{"compound": "AuZn₅", "space_group": "No. 189", "method": "LDA", "density of states N(E) averaged over approximately EF ± 0.2 eV [states/eV per atom]": 0.173}
{"compound": "Li4Ge4As3P", "space_group": "R3m", "method": "r2SCAN", "highest Γ-point phonon frequency of the simulation cell [1/cm]": 330.0}
{"compound": "TaPt₂", "space_group": "No. 63", "method": "MACE-MPA-0 (machine-learned potential)", "remark": "without LO-TO splitting", "highest Γ-point phonon frequency [1/cm]": 167}
{"compound": "BaCaLaNbO₆", "space_group": "No. 82", "method": "HSE06", "remark": "doubtful: it includes the strain energy of another functional's geometry", "energy of mixing ΔE_mix (reference states: Ba₂LaNbO₆ and Ca₂LaNbO₆, both in space group I4/m) [meV/atom]": -5.671}
{"compound": "CaCu₂SiAs", "space_group": "No. 107", "method": "PBEsol", "ρ(300 K) [μΩ·cm]": 12.3}
{"compound": "Rb2PbSe2O8", "space_group": "R-3m", "method": "LDA", "volume per atom [Å^3/atom]": 15.4}
{"compound": "HfSn₃S₈", "space_group": "No. 164", "method": "GW (G₀W₀@r2SCAN)", "calculated bandgap [eV]": 1.72}
{"compound": "YScCSe", "space_group": "No. 187", "method": "HSE06", "volume per atom [Å^3/atom]": 18.2}
{"compound": "MnP-type PdSi", "space_group": "Pnma", "system": "-2.4% biaxial strain in the (100) plane", "method": "PET-OMat-S (machine-learned potential)", "ΔE vs. the undeformed cell [meV/atom]": 10.91, "average in-plane normal stress (+ tensile, − compressive) [GPa]": -4.897}
{"compound": "VS", "space_group": "No. 187", "system": "lattice parameters set to TiS values", "method": "HSE06", "calculated bandgap [eV]": 0.00}
{"compound": "ZrPt₂S₂Se₄", "space_group": "No. 8", "method": "r2SCAN+D3(BJ)", "lowest optical phonon frequency at Γ (imaginary shown as negative) [1/cm]": 41.45}
{"compound": "TiGe₃C₄", "space_group": "No. 156", "method": "r2SCAN", "CBM effective mass [m0]": 0.64}
{"compound": "TiAuZnIn", "space_group": "No. 216", "method": "PET-OMAD-S (machine-learned potential)", "formation enthalpy [eV/atom]": -0.16}
{"compound": "Cu₂CdGeS₃Se", "space_group": "No. 8", "method": "HSE06", "formation enthalpy [eV/atom]": -0.52}
{"compound": "Heusler TiNi₂In", "method": "LAK", "volume per atom [Å^3/atom]": 14.7}
{"compound": "Bi2OSe2", "space_group": "Cmc21", "method": "r2SCAN", "D_calc [g/cm³]": 7.826, "average nearest-neighbour interatomic distance [Å]": 2.479, "unit-cell edge length a [Å]": 4.017, "b lattice parameter [Å]": 15.82, "c [Å]": 7.905, "d_avg (Se site to first-shell neighbours) [Å]": 3.145}